methylated amorphous SiO$_2$ as a model for SiOCH, with 2.8 Si–CH$_3$ nm⁻² and 1.4 OH nm⁻², reaction [C4H12NSi]* + Ru(dmbd)(CO)3 → [C4H12NSi]Ru(dmbd)(CO)2* + CO (Ru(dmbd)(CO)3 = tricarbonyl(2,3-dimethylbutadiene)ruthenium) at a full inhibitor layer of bis(dimethylamino)dimethylsilane (bound by SiMe2(NMe2)2 + H* → SiC4H12N* + C2H7N; 0.7 per nm²), in-plane cell area 1.45 nm², pressure of the gas 10 Pa by transition-state theory on rev-vdW-DF2//r²SCAN+rVV10 (remark: not checked against measurements; an unconfirmed saddle; one patch of a glass that a learned potential made; the slab may have a lower form; with estimated vibrations) => Arrhenius activation energy of the reaction from the adsorbed state at 250 °C 1.69 eV, log10 of the surface reaction rate constant relative to the adsorbed state, k in s⁻¹, T = 250 °C -4.4, log10 of the back-reaction rate constant in s⁻¹ at 250 °C 8.3, log10 of the reactive sticking probability at 250 °C -18.7
β-Si3N4(0001) with 6.0 OH and 6.0 NH per nm², carrying the product of Ru(dmbd)(CO)3 → Ru(dmbd)(CO)2* + CO, reaction Ru(dmbd)(CO)2* + H2 → Ru(dmbd)(CO)2(H2) (which leaves the surface), in-plane cell area 1.50 nm², pressure of the gas 10 Pa by transition-state theory on optB88-vdW//r²SCAN+rVV10 (remark: not checked against measurements; the saddle may be that of another motion; the slab has a lower form) => Arrhenius activation energy of the reaction from the adsorbed state at 250 °C 0.48 eV, log10 of the surface reaction rate constant relative to the adsorbed state, k in s⁻¹, T = 250 °C 7.8, log10 of the back-reaction rate constant in s⁻¹ at 250 °C 9.3, log10 of the reactive sticking probability at 250 °C -4.8